Computed values

O4 Rb2 Zn3 in C2/c by r2SCAN → C44 36.9 GPa, C55 26.0 GPa, C66 34.4 GPa, C15 1.5 GPa, C25 1.5 GPa, C35 1.8 GPa
Ba3 Bi2 Ge2 in Immm by r²SCAN+rVV10 → ε_2 at 0.5 eV excluding the intraband (Drude) term 18, ε_2 at 0.75 eV excluding the intraband (Drude) term 22, ε_2 at 1 eV excluding the intraband (Drude) term 18, ε_2 at 1.25 eV excluding the intraband (Drude) term 14, ε_2 at 1.5 eV excluding the intraband (Drude) term 12, ε_2 at 2 eV excluding the intraband (Drude) term 7.8
La3 N6 Nb1 Y2 in C2/m by r2SCAN → La 5d PDOS per atom integrated over occupied states 1.6, occupied La 5d band centre relative to E_F -3.05 eV, La 4f PDOS per atom integrated over occupied states 0.2, occupied La 4f band centre relative to E_F -2.59 eV, Y 4d PDOS per atom integrated over occupied states 1.4, occupied Y 4d band centre relative to E_F -3.24 eV
RhIn3 in P42/mnm by r2SCAN (remark: metallic, and in good metals electrons carry most of the heat) → κ_el at 300 K from the Wiedemann–Franz relation 10 W/m-K, B/G ratio 1.80, v_l 4.28 km/s, transverse wave speed c_T 2.42 km/s, average speed of sound 2.69 km/s, Debye temperature θ_D 285 K, minimum lattice thermal conductivity κ_min 0.64 W/m-K